r²SCAN predicts that CeCo2Si2 in I4/mmm has a cerium 5d occupation number per atom of 2.6, a Ce 5d-band center vs. EF (occupied states) of -2.80 eV, a cerium 4f occupation number per atom of 1.0, a Ce 4f-band center vs. EF (occupied states) of -0.59 eV, a cobalt 3d occupation number per atom of 7.9 and a Co 3d-band center vs. EF (occupied states) of -1.92 eV.

r²SCAN gives Nb2Ta8Ti in C2/m, monoclinic a titanium 3d occupation number per atom of 2.8, a Ti 3d-band center vs. EF (occupied states) of -1.19 eV, a tantalum 5d occupation number per atom of 4.0, a Ta 5d-band center vs. EF (occupied states) of -1.69 eV, a niobium 4d occupation number per atom of 4.3 and a Nb 4d-band center vs. EF (occupied states) of -1.71 eV.

r²SCAN predicts that AlIn3Au6 in P21/m, monoclinic has an aluminum 3p occupation number per atom of 2.4 and an Al 3p-band center vs. EF (occupied states) of -4.64 eV.

r2SCAN+rVV10 gives EuPSe3 in P21/c, monoclinic a europium 5d occupation number per atom of 1.3, a europium 4f occupation number per atom of 6.9, a Eu 4f-band center vs. VBM (occupied states) of -0.08 eV, a phosphorus 3p occupation number per atom of 3.0, a selenium 4p occupation number per atom of 4.4 and a Se 4p-band center vs. VBM (occupied states) of -3.87 eV.

r²SCAN predicts that AlGaPt2Fe2Ti2 in P-4m2, tetragonal has a gallium 4s occupation number per atom of 1.2, a Ga 4s-band center vs. EF (occupied states) of -7.65 eV, a gallium 4p occupation number per atom of 2.7, a Ga 4p-band center vs. EF (occupied states) of -3.81 eV, an aluminum 3p occupation number per atom of 2.6 and an Al 3p-band center vs. EF (occupied states) of -3.78 eV.

r²SCAN gives ZrTaCo in Fddd a zirconium 4d occupation number per atom of 3.2, a Zr 4d-band center vs. EF (occupied states) of -2.03 eV, a tantalum 5d occupation number per atom of 4.0, a Ta 5d-band center vs. EF (occupied states) of -1.96 eV, a cobalt 3d occupation number per atom of 7.9 and a Co 3d-band center vs. EF (occupied states) of -2.03 eV.

r2SCAN+rVV10 predicts that Ba3Ge4As6 in P21/m, monoclinic has a barium 5p occupation number per atom of 6.0, a Ba 5p-band center vs. VBM (occupied states) of -13.68 eV, a germanium 4s occupation number per atom of 1.3, a Ge 4s-band center vs. VBM (occupied states) of -9.26 eV, a germanium 4p occupation number per atom of 2.5 and an arsenic 4s occupation number per atom of 1.7.

r²SCAN gives CuNaPS4 in I4/mcm, tetragonal a copper 3d occupation number per atom of 9.5, a Cu 3d-band center vs. VBM (occupied states) of -2.90 eV, a phosphorus 3p occupation number per atom of 2.8, a sulfur 3p occupation number per atom of 4.7 and a S 3p-band center vs. VBM (occupied states) of -3.38 eV.

r²SCAN predicts that TcCs2O4 in Pnma, orthorhombic has a cesium 5p occupation number per atom of 5.9, a Cs 5p-band center vs. VBM (occupied states) of -9.15 eV, a technetium 4d occupation number per atom of 4.5, a Tc 4d-band center vs. VBM (occupied states) of -6.45 eV, an oxygen 2p occupation number per atom of 4.9 and an O 2p-band center vs. VBM (occupied states) of -4.62 eV.

r2SCAN+rVV10 predicts that HgK2Rb2As2 in R-3m, rhombohedral has an arsenic 4s occupation number per atom of 1.8, an As 4s-band center vs. VBM (occupied states) of -9.33 eV, an arsenic 4p occupation number per atom of 4.6 and an As 4p-band center vs. VBM (occupied states) of -0.81 eV.

r²SCAN predicts that SnNiSb in Pmn21, orthorhombic has an antimony 5s occupation number per atom of 1.7, a Sb 5s-band center vs. EF (occupied states) of -9.35 eV, an antimony 5p occupation number per atom of 3.3 and a Sb 5p-band center vs. EF (occupied states) of -3.20 eV.

r2SCAN+rVV10 gives C10H8AuCl2N3O3 in C2/c, monoclinic a nitrogen 2p occupation number per atom of 2.8, a N 2p-band center vs. VBM (occupied states) of -6.50 eV, a hydrogen 1s occupation number per atom of 0.6, a H 1s-band center vs. VBM (occupied states) of -6.21 eV, a chlorine 3p occupation number per atom of 5.4 and a Cl 3p-band center vs. VBM (occupied states) of -2.51 eV.

r2SCAN+U gives NiLa2GeO6 in C2/m, monoclinic a lanthanum 5d occupation number per atom of 1.1, a La 5d-band center vs. VBM (occupied states) of -2.87 eV, a lanthanum 4f occupation number per atom of 0.2, a La 4f-band center vs. VBM (occupied states) of -2.00 eV, a nickel 3d occupation number per atom of 8.2 and a Ni 3d-band center vs. VBM (occupied states) of -2.64 eV.

r2SCAN+rVV10 gives AmCs8O6 in R-3, rhombohedral an oxygen 2p occupation number per atom of 5.2 and an O 2p-band center vs. VBM (occupied states) of -2.18 eV.

r2SCAN+rVV10 predicts that SrCrC in P4/nmm has a chromium 3d occupation number per atom of 5.1, a Cr 3d-band center vs. EF (occupied states) of -2.59 eV, a carbon 2p occupation number per atom of 3.5 and a C 2p-band center vs. EF (occupied states) of -3.79 eV.

r²SCAN predicts that Cu2InAlSe4 in I-4 has a selenium 4p occupation number per atom of 4.7 and a Se 4p-band center vs. VBM (occupied states) of -3.72 eV.

r2SCAN+rVV10 gives InCd2NaTe4 in I-42m, tetragonal a cadmium 4d occupation number per atom of 10, a Cd 4d-band center vs. VBM (occupied states) of -8.16 eV, an indium 5s occupation number per atom of 1.1, an In 5s-band center vs. VBM (occupied states) of -5.83 eV, an indium 5p occupation number per atom of 1.7 and a tellurium 5s occupation number per atom of 1.8.

r²SCAN predicts that cubic double perovskite WCaSr2O6 has a tungsten 5d occupation number per atom of 3.0, a W 5d-band center vs. VBM (occupied states) of -4.17 eV, an oxygen 2p occupation number per atom of 5.1 and an O 2p-band center vs. VBM (occupied states) of -1.97 eV.

r²SCAN gives Co3GeSi2 in P6/mmm a cobalt 3d occupation number per atom of 8.0, a Co 3d-band center vs. EF (occupied states) of -2.15 eV, a germanium 4s occupation number per atom of 1.5, a Ge 4s-band center vs. EF (occupied states) of -9.20 eV, a germanium 4p occupation number per atom of 2.6 and a Ge 4p-band center vs. EF (occupied states) of -4.08 eV.

r²SCAN gives Au6TiSc in Pmm2, orthorhombic a scandium 3d occupation number per atom of 1.9, a Sc 3d-band center vs. EF (occupied states) of -2.95 eV, a titanium 3d occupation number per atom of 2.9, a Ti 3d-band center vs. EF (occupied states) of -2.03 eV, a gold 5d occupation number per atom of 9.7 and an Au 5d-band center vs. EF (occupied states) of -4.90 eV.

r2SCAN+rVV10 predicts that C6H9ClN2 in P-1, triclinic has a carbon 2p occupation number per atom of 2.9, a C 2p-band center vs. VBM (occupied states) of -4.85 eV, a hydrogen 1s occupation number per atom of 0.7, a H 1s-band center vs. VBM (occupied states) of -5.36 eV, a nitrogen 2p occupation number per atom of 3.2 and a N 2p-band center vs. VBM (occupied states) of -4.27 eV.

r2SCAN+rVV10 gives C12H8N2O4S2 in C2/c, monoclinic a carbon 2p occupation number per atom of 2.8, a C 2p-band center vs. VBM (occupied states) of -4.71 eV, a hydrogen 1s occupation number per atom of 0.7, a H 1s-band center vs. VBM (occupied states) of -5.77 eV, an oxygen 2p occupation number per atom of 4.4 and an O 2p-band center vs. VBM (occupied states) of -3.41 eV.

r2SCAN+rVV10 predicts that C22H10Cl4N2 in P-1, triclinic has a chlorine 3p occupation number per atom of 5.0 and a Cl 3p-band center vs. VBM (occupied states) of -4.48 eV.

r2SCAN+U gives TiNpBaO6 in P-31c, trigonal a titanium 3d occupation number per atom of 1.9, a Ti 3d-band center vs. VBM (occupied states) of -3.13 eV, an oxygen 2p occupation number per atom of 4.7 and an O 2p-band center vs. VBM (occupied states) of -2.38 eV.